Simulation summary

Task: estimate the r2SCAN on HSE06 geometries result for the Sn–vacancy pair in Si (charge -1, spin 1/2, about C2h symmetry, nucleus: Si with 3 Si at 2.34 to 2.40 Å and 1 Sn at 2.81 Å, 3.8 Å from the atom with the most spin, mean of 2 alike) (remark: sensitive to the k-mesh; rough, as it's sensitive to the k-mesh; the isotropic part lacks core polarization).
Answer: ²⁹Si isotropic hyperfine coupling constant 66.9 MHz and anisotropic HF interaction constant b for ²⁹Si (defined by A∥ = a + 2b) 5.21 MHz